Simulation summary

GGA-PBE predicts that trigonal Ca$_{6}$As$_{3}$Br$_{2}$Cl in P31m, trigonal has a mixing enthalpy with respect to P3m1 Ca$_{2}$AsCl and P3m1 Ca$_{2}$AsBr of 1.800 meV per atom.